Computed values

compound  symmetry  case  functional  remark  result
VN  P-6m2  Rh_N defect  r2SCAN meta-GGA  -  QTAIM atomic charge q(Rh) -0.69 e; Rh magnetic moment 0 μB; Ω_rel 14.9 Å³; d_min(Rh-V) 2.16 Å; d_min(Rh-N) 2.28 Å
interstitially incorporated Rh in amorphous Zn2SiO4  -  charge state q = +1, arithmetic mean over cells  r2SCAN meta-GGA  a learned potential made the glass  q_Bader(Rh) at the migration saddle 0.54 e; total magnetic moment at the transition state of migration 0.0 μB; distance from Rh to its nearest atom at the transition state of migration 2.06 Å; E_strain(TS) of the amorphous host, migration 2.43 eV